Calculations on orthorhombic CaHfO3 (Pnma) with DFT (r2SCAN) yield a mh* along b of 0.71 mₑ, a hole effective mass along [001] of 3.1 mₑ and a hole effective mass along the a axis of 3.6 mₑ.